| Compound | Space group | System | Functional | Remark | Result |
|---|---|---|---|---|---|
| Ba2O6TaZr | Fm-3m, cubic | fixed Ba2TiTaO6 cell | HSE06 hybrid DFT | - | density of states within about 0.2 eV of the Fermi energy 0.145 states/eV per atom |
| GeLaSi | P6/mmm, hexagonal | - | DFT (PBEsol) | - | density of states within about 0.2 eV of the Fermi energy 0.716 states/eV per atom; unscreened plasma energy averaged over polarisation directions 5.582 eV; ωp (basal plane) 6.141 eV; Drude plasma frequency for light polarized along c 4.249 eV; bulk resistivity × MFP, directional mean 9.633 10⁻¹⁶ Ω m²; ab-plane ρ × λ 8.266 10⁻¹⁶ Ω m² |
| SnSi3CGe3 | P3m1 | - | SCAN | doubtful: it includes the strain energy of another functional's geometry | ΔHf 0.23 eV/atom |
| NSc2 | P6_3mc, hexagonal | - | DFT (PBEsol) | - | elastic stiffness constant C33 193.1 GPa; elastic stiffness constant C44 28.08 GPa; unscreened plasma energy averaged over polarisation directions 2.977 eV; ωp (basal plane) 3.297 eV; Drude plasma frequency for light polarized along c 2.204 eV; bulk resistivity × MFP, directional mean 15.10 10⁻¹⁶ Ω m² |